{"compound": "Rb2NaSbF6", "space_group": "Fm-3m", "method": "r²SCAN", "formation energy from the elements [eV atom⁻¹]": -2.8}
{"compound": "AcI3", "space_group": "P63/m", "method": "DD-r2SCANH with spin-orbit coupling", "calculated energy band gap [eV]": 4.1}
{"compound": "Cs2LiAlH6", "space_group": "Fm-3m", "method": "a learned potential, on a structure that the potential relaxed and DFT didn't", "MLIP-relaxed volume (no DFT relaxation) [Å^3/atom]": 14.52, "energy of formation ΔEf from a machine-learned interatomic potential at the geometry optimized with that potential rather than DFT [eV atom⁻¹]": -0.297, "energy relative to competing phases from a machine-learning potential, on a geometry optimized with the potential but not with DFT [meV/atom]": 74}
{"compound": "TlCuS", "space_group": "#129", "method": "r2SCAN, of the electrons alone, at long wavelengths", "refractive index n": 3.563, "birefringence": 0.429}